Formula & Symmetry & Theory & Result & experiment \\
\hline
GaReGe & I4mm & r2SCAN meta-GGA & formation energy -0.04 eV per atom & - \\
Al$_{9}$Ni$_{2}$Ta$_{2}$Hf$_{6}$ & P$\bar{6}$m2 & r2SCAN meta-GGA & formation energy -0.48 eV per atom & - \\
Co$_{3}$LiGe$_{2}$ & P6/mmm & r2SCAN meta-GGA & formation energy 0.06 eV per atom & - \\
OsLiSi & Pnma & r2SCAN meta-GGA & density ρ 9.18 g/cm^3; cohesive energy of the solid 5.13 eV per atom; density of states at the Fermi level 0.266 per eV per atom & - \\
LiSbF$_{6}$ & R$\bar{3}$ & HSE06 hybrid DFT & atomic volume 14.2 A^3/atom & - \\
NaAlSe2 & I4/mcm & r2SCANh & theoretical bandgap energy 3.54 eV & - \\
La$_{3}$BN$_{4}$ & Pnma & r2SCANh & magnetic moment per atom 0.00 μB per atom & - \\
MgK$_{2}$P$_{2}$ & P$\bar{4}$2$_{1}$m & r2SCAN+rVV10 & density ρ 2.20 g/cm^3; E$_{compound}$ − E$_{competing}$ phases 201 meV per atom; cohesive energy of the solid 2.66 eV per atom & - \\
PbICl & P4/nmm & r2SCAN+rVV10 & formation energy -1.09 eV per atom & - \\
SrCaMnP2 & Cc & r2SCAN meta-GGA & density ρ 3.42 g/cm^3; E$_{compound}$ − E$_{competing}$ phases 95 meV per atom; cohesive energy of the solid 3.85 eV per atom & - \\
GaZr$_{2}$N & P6$_{3}$/mmc & DFT (PBE) & magnetic moment per atom 0.00 μB per atom & - \\
Sr$_{2}$CrB$_{2}$O$_{6}$ & C2/m & r2SCAN+rVV10 & energy advantage of parallel spin alignment over the best alternative arrangement -4 meV per magnetic atom & - \\
CdS2O7 & C2 & r2SCAN meta-GGA & density ρ 3.44 g/cm^3; cohesive energy of the solid 4.08 eV per atom & - \\
L12 Ir$_{3}$Nb & - & DFT (PBE) & B$_{0}$ 316 GPa & - \\
Co$_{3}$NiZnO$_{8}$ & Cm & r2SCAN+U & largest site-resolved magnetic moment 2.77 Bohr magnetons; volume magnetization μ$_{0M}$ 0.00 T; energy advantage of parallel spin alignment over the best alternative arrangement -26 meV per magnetic atom & - \\
nickel(III) phosphate (NiPO4) & C2/c & r2SCAN+rVV10 & formation energy -1.81 eV per atom & - \\
RuFeMg$_{2}$O$_{6}$ & R3 & r2SCAN+U & formation energy -2.08 eV per atom & - \\
Fe$_{2}$MnO$_{4}$ & R3m & r2SCAN+U & density ρ 4.96 g/cm^3; E$_{compound}$ − E$_{competing}$ phases 30 meV per atom & Fe2MnO4 (spinel, Fd-3m): density 5 g/cm³ (X-ray density) \\
infinite-layer CuSrO$_{2}$ & - & HSE06+D3 & atomic volume 12.7 A^3/atom & - \\
YCsS$_{2}$ & R3m & HSE06 hybrid DFT & theoretical minimum direct band gap 3.80 eV; density ρ 4.07 g/cm^3 & - \\
Bi$_{3}$NiMn$_{3}$ & R3m & r2SCAN meta-GGA & magnetic moment per atom 1.74 μB per atom & - \\
CoCrO(PO4) & Imma & r2SCAN+U & theoretical minimum direct band gap 2.35 eV & - \\
Co$_{3}$V$_{2}$O$_{9}$H$_{2}$ & P$\bar{3}$m1 & r2SCAN+U & min(donor d weight at VB edge, acceptor d weight at CB edge) 56 % & - \\
Fe6ZnGa & P4/mmm & r2SCAN meta-GGA & atomic volume 12.1 A^3/atom & - \\